Calculated properties

| Compound | Case | Method | Remark | Result |
|---|---|---|---|---|
| gas-phase reaction Hf(tBu)(NMe2)3 → HfH(NMe2)3 + Me2C=CH2 | - | ωB97M(2)//PBE0-D3(BJ) | not checked against measurements | ΔH(298 K) of reaction 91.0 kJ mol⁻¹ |
| Ni in place of one Si atom in the top plane of the Si-terminated MnP-type RhSi(011) surface | axis convention b < a < c | BEEF-vdW on rescaled rev-vdW-DF2 geometries | the same calculation in rev-vdW-DF2 missed its lab check on pure metals | Ni-for-Si replacement energy (reference states: ferromagnetic solid for Ni, elemental solid for Si) 2.03 eV; segregation energy E_seg with respect to the same type of site at a depth of 4.2 Å (negative if this site is favoured) -0.49 eV |
| dissociation of adsorbed SiHBr3 into SiBr3* and H* on Si-terminated NbSi2(10-12) | - | harmonic transition-state theory on optB88-vdW//rev-vdW-DF2 | the same calculation in rev-vdW-DF2 missed its lab check on barriers; no saddle was found on the path | lg(k_fwd/s⁻¹) at 200 °C 12.8; lg(k_fwd/s⁻¹) at 300 °C 12.9; lg(k_fwd/s⁻¹) at 400 °C 13.0; lg(k_rev/s⁻¹) at 300 °C, site-normalised, unit coverages 3.9; log10 of the reactive sticking coefficient at 300 °C -0.1 |
| pristine (100) surface of TiN | bis(tert-butylimido)bis(dimethylamido)molybdenum adsorbed on a full inhibitor layer of acetic acid (bound by AcOH → C2H3O2* + ½ H2; 5.6 per nm²), 10 Pa gas pressure, 1.78 nm² cell | transition-state theory on optB88-vdW//r²SCAN+rVV10 | not checked against measurements; its electronic state is in doubt; with estimated vibrations | log10 of the equilibrium fractional coverage by the intact molecule at 250 °C, ignoring reactions -8.8 |
| bare monoclinic WO3(001) | ligand transfer O* + SOCl2 → O-SOCl* + Cl*, which hands Cl to a top W atom (originally bonded to 5 O), 1.08 nm² cell | r²SCAN+rVV10 | other bonds change too | ΔZPE of reaction (separated reactants → product) 0.05 eV |
| gas-phase ligand exchange Pt(MeCp)(CH3)3 + Zn(C2H5)2 → Pt(C2H5)(MeCp)(CH3)2 + Zn(C2H5)(CH3) | - | PBE0-D3(BJ)//ωB97X-D3(BJ) | not checked against measurements | molar reaction enthalpy ΔrH at T = 298 K -20.9 kJ mol⁻¹ |
| gaseous Ir(acac)(CO)2 | name: (acetylacetonato)dicarbonyliridium | ωB97M-V without VV10//ωB97X-D3(BJ) | not checked against measurements | isotropic static electronic polarizability 20.7 Å³ |
| rutile phase of TiO2 | (100) film at +2% biaxial strain, space group Pnn2, the ideal rutile cell's axes | PBEsol | not checked against measurements; functionals disagree on how polar it is; undoped rutile TiO2 comes out much too soft | average Ti polar off-centering along a 0.000 Å; average polar displacement of Ti along b 0.000 Å; average polar displacement of Ti along c 0.118 Å |
| polar o-phase (Pca21) Hf0.5Zr0.5O2 (001) film with 2 layers of metal ions and vacuum on both sides | spontaneous polarization along c, Hf/Zr/Hf/Zr plane sequence, top and bottom surfaces each with 2 H2O added per 26 Å² | HSE06 on r²SCAN+rVV10 geometries | not checked against measurements; it may have no barrier to the lower form; sensitive to the arrangement of H; only metastable | vacuum level on the side the polarization points toward minus that on the opposite side -0.37 eV |
| formation of SiH2F(OH) and SiH3(OH) from HF and SiH2(OH)(SiH2OH) in aqueous solution | undissociated species, c = 1 mol/L, pure H2O as implicit solvent only | ωB97M-V/C-PCM//B3LYP-D4 | checked against only a few measurements | ΔG at 25 °C -163.9 kJ mol⁻¹ |
| bare Ru(0001) | Cl atom (bonded to 3 Ru of the surface; one of 2 alike) of reacted InCl3 (split into ClIn (on Ru) and 2 × Cl (on Ru)), coverage 0.99 per nm² | r²SCAN ΔSCF on r²SCAN+rVV10 geometries | not checked against measurements; other products may be lower | Cl 2p3/2 CLS vs. In-bonded Cl in gas-phase InCl3 (WF of the adsorbate-free surface added) -2.04 eV; Cl 2p3/2 CLS in the initial-state approximation, relative to Cl bonded to In in gas-phase InCl3, after addition of the adsorbate-free slab's work function 1.01 eV; final-state relaxation contribution to the Cl 2p3/2 chemical shift from chlorine bonded to indium in the free InCl3 molecule, vacuum-referenced by adding the adsorbate-free surface's work function -3.05 eV |
| amorphous SiO2 with 4.1 OH per nm² | reaction [C4H10O3P]* + Ru(chd)(CO)3 → [C4H10O3P]Ru(chd)(CO)2* + CO (Ru(chd)(CO)3 = tricarbonyl(1,3-cyclohexadiene)ruthenium) at a full inhibitor layer of butylphosphonic acid (bound by BuPO3H2 + OH* → PC4H10O3* + H2O; 3.4 per nm²), 1.45 nm² cell, gas at 10 Pa | transition-state theory on rev-vdW-DF2//r²SCAN+rVV10 | not checked against measurements; from a constrained structure, not a true saddle; one patch of a glass that a learned potential made; the slab has a lower form; with estimated vibrations | Ea(from adsorbed state, 250 °C) in the Arrhenius rate law 1.85 eV; common logarithm of the forward reaction rate coefficient (per second, from the adsorbed state) at 250 °C -3.9; base-10 logarithm of the reverse rate coefficient in s⁻¹ at 250 °C 9.6; log10 of the reaction probability at 250 °C -17.6 |
| AlSb | Co_i center, optimal growth conditions for doping, Co at -0.6 eV on a chemical-potential scale where the pure element is 0 | r²SCAN+rVV10 with HSE06 band edges | a lower state may be missing; not checked against measurements | formation energy at the VBM for charge state +2 1.79 eV; formation energy at the VBM for charge state +1 1.42 eV; formation energy at the VBM for charge state 0 2.62 eV; formation energy at the VBM for charge state -2 5.67 eV; formation energy at the VBM for charge state -3 7.79 eV; defect formation energy E^f for a mid-gap Fermi level 2.30 eV |
| gas-phase reaction Hf(OMe)3(OEt) → Hf(OMe)3 + OEt | - | r²SCAN-D4//PBE0-D3(BJ) | not checked against measurements | bond dissociation energy at 298 K (as an enthalpy) 459.2 kJ mol⁻¹ |
| amorphous Ga2O3 (a-Ga2O3) | Ga atom (bonded to 6 O; to 5 O without the defect; 3.50 Å from the defect) at interstitial H (charge -1; as a hydroxyl; nearest metals Ga at 2.4 Å, Ga at 2.4 Å, Ga at 2.8 Å, Ga at 3.2 Å and Ga at 3.4 Å) | r2SCAN | not checked against measurements; a learned potential made the glass; metals trap two of the electrons, and in HSE06 such forms are almost never as stable as charge +1; includes a lasting rearrangement of the glass; without the cell's charged background, about 0.2 eV higher per unit of positive charge; with the core hole its sign may differ | initial-state chemical shift of the Ga 1s binding energy from its mean in the defect-free film 0.10 eV; initial-state gallium 1s core-electron binding energy minus that of the same atom without the defect -0.37 eV |
| gas-phase dissociative electron attachment e⁻ + ScH(OMe)2 → Sc(OMe)2 + H⁻ | - | PBE0-D3(BJ)//ωB97X-D3(BJ) | not checked against measurements | 0 K thermochemical threshold energy 2.32 eV |
| aqueous In(OH)F(H2O)-OIn(OH)2(H2O) | before any attack on the bond shown by the dash, its lowest tautomer has a proton moved | ωB97M-V/SMD//B3LYP-D4 | - | Wiberg bond order between the central In and the leaving O 0.41; intrinsic atomic orbital partial charge on the central indium atom 1.70 e; leaving-oxygen IAO charge -0.91 e; ε_HOMO -10.816 eV; E_LUMO (possibly a diffuse state) -0.201 eV |
| CH(ads) on O-precovered Rh(111) with an O areal density of 7.9 × 10^14 cm⁻² | cell cross-section 1.01 nm^2 | rev-vdW-DF2 | the layer rearranges into a higher form than its reference, and a lower one may exist; the search may have missed a lower arrangement of the layer | shortest adsorbate-to-substrate C–Rh bond distance 1.96 Å; d_C–H of the adsorbed species 1.10 Å |
| amorphous InZnO_x (In/Zn = 2/1) | H atom (neighbours In at 1.81 Å (which has 4 O), In at 2.12 Å (4 O); nearest O at 2.76 and 2.78 Å) at an O vacancy holding one H (charge +1; as H on metal; the missing O was bonded to 3 In; nearest metals In at 1.8 Å, In at 2.1 Å, In at 3.5 Å, In at 3.6 Å and In at 3.6 Å) | r2SCAN | such values missed their lab check, which had only other elements; a learned potential made the glass; includes a lasting rearrangement of the glass | ²H quadrupolar coupling constant (C_Q) 0.065 MHz; EFG asymmetry parameter η 0.04 |
| amorphous MoO3 with an OH density of 4.1 nm⁻², as a model of native Mo oxide | reaction O-H* + MoO2Cl2 → O-MoO2Cl* + HCl at a full inhibitor layer of aniline (bound by aniline + OH* → C6H6N* + H2O; 2.7 per nm²), less one molecule per cell,, 10 Pa gas pressure, 1.46 nm² cell | transition-state theory on r²SCAN+rVV10 | not checked against measurements; from a constrained structure, not a true saddle; one patch of a glass that a learned potential made; with estimated vibrations | log10 of the reaction probability at 400 °C -2.9 |
| amorphous GaZnO_x (Ga/Zn = 2/1) | O atom (bonded to 1 Ga and 2 Zn; 3.83 Å from the defect) at interstitial H (charge -1; as a hydroxyl; nearest metals Ga at 2.4 Å, Zn at 2.4 Å, Ga at 2.7 Å, Ga at 2.9 Å and Ga at 2.9 Å) | r2SCAN | not checked against measurements; a learned potential made the glass; metals trap two of the electrons, and in HSE06 such forms are almost never as stable as charge +1; includes a lasting rearrangement of the glass; without the cell's charged background, about 0.2 eV higher per unit of positive charge; with the core hole its sign may differ | initial-state chemical shift of the O 1s binding energy from its mean in the defect-free film -0.10 eV; initial-state oxygen 1s core-electron binding energy minus that of the same atom without the defect 0.08 eV |
| the reaction SiN* → N* + Si* on Al-terminated RuAl(100) | - | rev-vdW-DF2 | this method missed its lab check | activation energy from the adsorbed reactant 1.29 eV |
| isolated Ge⁰–Kr⁰ atom pair | head-on impact, CM-frame energies, lowest electronic state obtained | scalar-relativistic PBE0 | not checked against measurements | distance of closest approach at 1000 eV 0.609 Å; distance of closest approach at 3000 eV 0.4229 Å |
| (001)-oriented anatase TiO2/GeO2 superlattice | fully relaxed P-4m2 cell, repeat of 3 + 1 cation layers | r²SCAN+rVV10 | not checked against measurements | mean distance between titanium and its coordinating neighbours 1.941 Å; shortest Ti–X bond (X = any bonded atom) 1.916 Å; Ti effective coordination number 5.9; largest titanium shift from the ideal position 0.03 Å; mean distance between germanium and its coordinating neighbours 1.896 Å; shortest Ge–X bond (X = any bonded atom) 1.881 Å |